Zn2WO4 [C2/c] / r2SCAN+U / shear modulus G: 45 GPa / E: 117 GPa
NiSe [P42/m] / r2SCAN+rVV10 / shear modulus G: 26 GPa / E: 72 GPa
Zr₄BN₃ [Pm-3m] / PBEsol / shear modulus G: 159 GPa / E: 390 GPa
Fe₁₀OF₁₉ [Amm2] / r2SCAN+U / shear modulus G: 33 GPa / E: 90 GPa
CdMg₄Te₅ [P3m1] / r2SCAN+rVV10 / shear modulus G: 13 GPa / E: 35 GPa
MoTi₅N₆ [C2/m] / r2SCAN / shear modulus G: 180 GPa / E: 451 GPa
GaMn₂C MAX phase / r2SCAN+rVV10 / shear modulus G: 101 GPa / E: 254 GPa
In₂₀Au₃FeSe₃₂ [C2] / r2SCAN+rVV10 / shear modulus G: 15 GPa / E: 39 GPa
V₂Hf₂C₃ [C2/m] / r2SCAN / shear modulus G: 152 GPa / E: 370 GPa
Ir₂Y₂Ge [Immm] / r2SCAN / shear modulus G: 43 GPa / E: 117 GPa
TlHf5N4 [R-3m] / r2SCAN / shear modulus G: 103 GPa / E: 264 GPa
Ni₄Ti₃Mg [R-3m] / r2SCAN / shear modulus G: 58 GPa / E: 153 GPa
MoPd7 [I4/mmm] / r2SCAN / shear modulus G: 77 GPa / E: 204 GPa
Pd4Al3Si [R3] / r2SCAN / shear modulus G: 74 GPa / E: 194 GPa
Hg₃Ca [P6₃/mmc] / r2SCAN / shear modulus G: 11 GPa / E: 30 GPa
Nb₂ZrC₃ [P-3m1] / r2SCAN / shear modulus G: 204 GPa / E: 493 GPa
Ga₂Mn₄Tc₃ [P-1] / r2SCAN / shear modulus G: 58 GPa / E: 153 GPa
TaRh [P4/mmm] / r2SCAN / shear modulus G: 88 GPa / E: 238 GPa
RhV [Cmmm] / r2SCAN / shear modulus G: 99 GPa / E: 260 GPa
Sn₄AuNi₂ [R-3m] / r2SCAN / shear modulus G: 44 GPa / E: 115 GPa
FeCo5 [Cmmm] / r2SCAN / shear modulus G: 78 GPa / E: 208 GPa
RbCuTe2 [P4/nmm] / r2SCAN+rVV10 / shear modulus G: 13 GPa / E: 34 GPa
SrMg3Ga [P21/m] / r2SCAN / shear modulus G: 24 GPa / E: 58 GPa
Sn₃SrSb₄ [Pnma] / r2SCAN+rVV10 / shear modulus G: 22 GPa / E: 55 GPa